r2SCAN run on V4C (I41/amd, #141) finished: mass density = 6.08 g/cm^3, ΔE vs. competing phases = 95 meV atom⁻¹, atomization energy per atom = 5.51 eV/atom, DOS at EF = 0.51 per eV per atom
r2SCAN run on Mn5Ni8Sn3 (R-3m, #166) finished: volume = 13.4 Å³/atom
HSE06 with spin–orbit coupling run on In0.8125Al0.125Ga0.0625As0.1875Sb0.8125–In0.625Al0.1875Ga0.1875Sb heterointerface on a (001) In0.625Al0.375Sb substrate finished: CBM of In0.625Al0.1875Ga0.1875Sb relative to In0.8125Al0.125Ga0.0625As0.1875Sb0.8125 = 0.238 eV, VBM of In0.8125Al0.125Ga0.0625As0.1875Sb0.8125 relative to In0.625Al0.1875Ga0.1875Sb = -0.0240 eV, calculated energy gap of In0.8125Al0.125Ga0.0625As0.1875Sb0.8125 = 0.202 eV, calculated energy gap of In0.625Al0.1875Ga0.1875Sb = 0.416 eV
r2SCAN+rVV10 with HSE06 band edges run on rhombohedral NaLuS2(0001)/tetragonal Ag2BaGeS4(100) junction finished: VBM of NaLuS2 relative to Ag2BaGeS4 = 0.448 eV, CBM of NaLuS2 relative to Ag2BaGeS4 = 2.07 eV